DFT results

Sc6Zn5Si (space group Cmmm) was studied in DFT-r2SCAN, where its average volume per atom equals 18 Å3/atom. A (10-10) surface slab of LiLaAg2P2 (~15 Å thick, indexed on the ordered crystal's axes, outermost Ag replaced by Au) was studied in AM05, where its conduction band minimum below the vacuum level equals 3.2 eV. A neutral Nb-on-Ta antisite in TaNbMo6 (space group P4/mmm) (32-atom cell, from the pure elements) was studied in DFT-r2SCAN, where its E_f equals 0.1 eV. Within DFT-r2SCAN, a Zr2Al3(110) slab (space group P4/m) (d_slab = 4.7 Å) is found to have an E_vac − E_F of 3.6 eV. Within DFT-PBEsol, Y2RuFe3 (space group P63/mmc) is found to have an electronic DOS in a window of about ±0.4 eV centered on the Fermi energy of 1.075 states/eV per atom, a near-E_F spin polarization of -18.16 % and a maximum atom-resolved spin moment of 1.739 Bohr magnetons. Within SCAN+rVV10, Sc(Hf) in HfAuCu4 (space group F-43m) (1 in every 4 substituted) is found to have an electronic DOS in a window of about ±0.4 eV centered on the Fermi energy of 0.432 states/eV per atom. Mo2InGaO8 (space group C2) was studied in SCAN+rVV10, where its total magnetic moment per atom equals 0.2 Bohr magnetons per atom. Neutral Va(In) in InAl3As2Sb2 (space group Cmm2) (32-atom supercell, referenced to the pure elements) was studied in DFT-HSE06 (remark: doubtful: it includes the strain energy of another functional's geometry), where its E_f equals 3.4 eV. an ordered Ba0.8Sr0.2Zn(110) slab (space group P4/mmm) (d_slab = 5.6 Å) was studied in DFT-HSE06, where its electronic DOS in a window of about ±0.2 eV centered on the Fermi energy equals 0.827 states/eV per atom. Within r²SCAN+D3(BJ), NbMo2Se6 (space group Cm) is found to have an average volume per atom of 21 Å3/atom. Within DFT-r2SCAN, a neutral Co-on-Sb antisite (next to 2 Co) in RhCo3Sb12 (space group R-3) (32-atom cell) is found to have a total magnetization of the cell of 2 Bohr magnetons and a maximum atom-resolved spin moment of 2.082 Bohr magnetons. Within r²SCAN+rVV10, neutral H(i) in K2NaCoN6O12 (space group Fm-3) (44-atom supercell, referenced to the pure elements) is found to have an E_f of 0.7 eV.